DFT results

MACE-MPA-0 (machine-learned potential) gives spinel CuCrTiS4 (Imma) (-0.5% isotropic strain within the (100) plane) a total energy per atom referenced to zero strain of 0.457 meV per atom and an avg. in-plane stress (+ = tension) of -0.826 GPa. DFT (PBE) predicts that rhombohedral GaAlPSb (R3m) has a c33 of 126.5 GPa and a c44 of 31.50 GPa. PET-OMAD-S (machine-learned potential) gives Sc2In2AlN5 (R3m) (-0.75% uniaxial strain along [0001]) a cell volume per atom of 11.1 Å³ per atom. DFT (PBE) gives trigonal MgZn4CuO6 (P3m1) (at the lattice parameters of MgZn4CdO6) a D(E) averaged from about 0.4 eV below to about 0.4 eV above EF of 0.252 states/eV per atom, a spin polarization near the Fermi level of -37.09 % and a largest local spin magnetic moment μ_spin of 0.359 μB. PET-OMat-S (machine-learned potential) gives tetragonal Ti3Pt2NiGe3 (I-4m2) (+2.4% isotropic strain within the (001) plane) a total energy per atom referenced to zero strain of 11.46 meV per atom and an avg. in-plane stress (+ = tension) of 4.437 GPa. PET-OMAD-S (machine-learned potential) gives orthorhombic PdAuIn8 (C222) a Hill shear modulus of 6.63 GPa, a Hill Young's modulus EH of 19.15 GPa, a polycrystalline Poisson's ratio ν (Hill average) of 0.444, a longitudinal wave velocity of the polycrystalline aggregate of 2.769 km s⁻¹, a speed of sound (shear waves, polycrystal) of 0.877 km s⁻¹ and a Debye temperature from elastic constants of 103.8 K. rev-vdW-DF2 predicts that monoclinic Sn2Ge2SeSTe2 (Pm) (-3% isotropic strain within the (001) plane) (remark: doubtful) has a total energy per atom referenced to zero strain of 13.07 meV per atom. DFT (PBE) predicts that Sc5InN6 (P2/m) (remark: doubtful) has an average electronic part of the relative permittivity of 10.35 and a mean long-wavelength refractive index of 3.217.